Calculated properties

At the r²SCAN level, Mg5Rh6Ga (space group Immm) shows a shortest Rh–Ga bond length of 2.59 Å and a shortest Mg–Rh bond length of 2.64 Å.
At the r²SCAN level, ScZnInGa (space group Pmmm, #47) shows a shortest Sc–Ga bond length of 2.93 Å and a shortest Zn–In bond length of 2.93 Å.
According to r²SCAN+rVV10, ordered TeIBr (space group P1, #1) has a shortest Te–Br bond length of 2.60 Å and a shortest Te–I bond length of 2.76 Å.
According to r²SCAN, Ba2Sn8Sb (space group P-1) has a first-neighbor distance r(Sn–Sn) of 3.01 Å, a shortest Sn–Sb bond length of 3.18 Å and a shortest Ba–Sb bond length of 3.57 Å.
According to r²SCAN+rVV10, NaAuI6 (space group P-1, #2) has a shortest Au–I bond length of 2.67 Å, a first-neighbor distance r(I–I) of 2.77 Å and a shortest Na–I bond length of 3.18 Å.
At the r²SCAN+rVV10 level, Cs2Nd2PaSe6 (space group C2/m) shows a shortest Pa–Se bond length of 2.87 Å, a shortest Nd–Se bond length of 2.96 Å and a shortest Cs–Se bond length of 3.61 Å.
At the r²SCAN level, Mg5In4Sn2 (space group Pbam, #55) shows a shortest In–Sn bond length of 3.03 Å, a shortest Mg–Sn bond length of 3.04 Å and a shortest Mg–In bond length of 3.10 Å.
At the r²SCAN level, Ni2RhPt6 (space group C2/m, #12) shows a shortest Ni–Pt bond length of 2.59 Å and a shortest Rh–Pt bond length of 2.68 Å.
At the r²SCAN+rVV10 level, Cd2SbBr (space group I-42d, #122) shows a shortest Cd–Sb bond length of 2.72 Å and a shortest Cd–Br bond length of 2.91 Å.
At the r²SCAN+rVV10 level, RbHgGeSe3 (space group C2/m, #12) shows a shortest Ge–Se bond length of 2.29 Å, a shortest Hg–Se bond length of 2.47 Å and a shortest Rb–Se bond length of 3.38 Å.
According to r²SCAN, Pd5PtCu2 (space group Pbam) has a shortest Pd–Cu bond length of 2.71 Å and a shortest Pd–Pt bond length of 2.71 Å.
At the r²SCAN level, Hf6Fe2N (space group P21/c, #14) shows a shortest Hf–N bond length of 2.21 Å and a shortest Hf–Fe bond length of 2.48 Å.
At the r²SCAN level, AgMg(SeO3)2 (space group C2/m, #12) shows a shortest Se–O bond length of 1.64 Å, a shortest Mg–O bond length of 2.02 Å and a shortest Ag–O bond length of 2.15 Å.
At the r²SCAN level, L12 Pt3Cd shows a shortest Pt–Cd bond length of 2.83 Å and a first-neighbor distance r(Pt–Pt) of 2.83 Å.
At the r²SCAN level, Ti5CrRh4 (space group P4/mmm, #123) shows a shortest Ti–Cr bond length of 2.62 Å and a shortest Ti–Rh bond length of 2.64 Å.
According to r²SCAN+rVV10, Ba2GeSbSe5 (space group Cmc21, #36) has a shortest Ge–Se bond length of 2.40 Å, a shortest Sb–Se bond length of 2.60 Å and a shortest Ba–Se bond length of 3.25 Å.
According to r²SCAN, HfRh6Zn5 (space group Cmmm, #65) has a shortest Rh–Zn bond length of 2.58 Å and a shortest Hf–Rh bond length of 2.66 Å.
At the r²SCAN+U level, CuAl2Si2O7F2 (space group Pnma, #62) shows a shortest Si–O bond length of 1.63 Å, a shortest Al–F bond length of 1.81 Å and a shortest Cu–O bond length of 1.95 Å.
At the r²SCAN level, Ag7Te (space group Fm-3m, #225) shows a first-neighbor distance r(Ag–Ag) of 2.98 Å and a shortest Ag–Te bond length of 2.98 Å.
According to r²SCAN, Rb2CuCl2F4 (space group I4/mmm) has a shortest Cu–F bond length of 1.86 Å, a first-neighbor distance r(Cl–Cl) of 2.08 Å and a shortest Rb–F bond length of 3.05 Å.
At the r²SCAN level, YMnAl2 (space group Cmcm, #63) shows a first-neighbor distance r(Al–Al) of 2.62 Å, a shortest Mn–Al bond length of 2.65 Å and a shortest Y–Mn bond length of 2.97 Å.
According to r²SCAN+rVV10, C11H15ClN2O3S (space group P-1) has a shortest C–Cl bond length of 1.82 Å.
According to r²SCAN, Sc3SnN (space group Cmmm, #65) has a shortest Sc–N bond length of 2.18 Å and a shortest Sc–Sn bond length of 3.10 Å.
At the r²SCAN level, Sr3Pt2Ga3 (space group Cmcm, #63) shows a shortest Pt–Ga bond length of 2.55 Å, a shortest Sr–Ga bond length of 3.16 Å and a shortest Sr–Pt bond length of 3.27 Å.
At the r²SCAN+rVV10 level, C38H18O12S2 (space group P-1, #2) shows a shortest C–H bond length of 1.08 Å, a shortest C–O bond length of 1.36 Å, a first-neighbor distance r(C–C) of 1.38 Å and a shortest O–S bond length of 1.46 Å.
At the r²SCAN level, Sr2Rh3CuSb4 (space group P-4m2) shows a shortest Rh–Sb bond length of 2.63 Å, a shortest Cu–Sb bond length of 2.66 Å and a shortest Sr–Rh bond length of 3.45 Å.
According to r²SCAN, K2InPuO6 (space group Fm-3m) has a shortest Pu–O bond length of 2.00 Å, a shortest In–O bond length of 2.16 Å and a shortest K–O bond length of 2.94 Å.
According to r²SCAN, Y2HfNiCu2Al3 (space group Amm2) has a shortest Ni–Al bond length of 2.50 Å, a shortest Cu–Al bond length of 2.59 Å, a shortest Hf–Ni bond length of 2.65 Å and a shortest Y–Ni bond length of 2.88 Å.
According to r²SCAN, Cu4Au11Zn9 (space group Cmmm, #65) has a shortest Cu–Zn bond length of 2.51 Å, a shortest Au–Zn bond length of 2.65 Å and a shortest Cu–Au bond length of 2.65 Å.
At the r²SCAN+U level, CuVO3F (space group P-1, #2) shows a shortest V–O bond length of 1.62 Å, a shortest Cu–O bond length of 1.90 Å and a shortest Cu–F bond length of 1.94 Å.
At the r²SCAN level, MgNiIr (space group Imma) shows a first-neighbor distance r(Ni–Ni) of 2.40 Å, a shortest Ni–Ir bond length of 2.49 Å and a shortest Mg–Ir bond length of 2.86 Å.
According to r²SCAN, Pd4Cu5Sb (space group P-1, #2) has a shortest Pd–Cu bond length of 2.59 Å, a first-neighbor distance r(Cu–Cu) of 2.60 Å and a shortest Pd–Sb bond length of 2.63 Å.